Computed values

| Crystal | Case | Theory | Remark | Segregation energy from substitutional solution in bulk ruthenium (negative when the solute is bound) [eV] |
|---|---|---|---|---|
| Zn at the (20-21)[1-210] symmetric tilt grain boundary of hcp Ru | substituting for Ru 1.2 Å from the boundary plane, one solute atom per 0.72 nm² | r²SCAN | this method missed its lab check | -0.39 |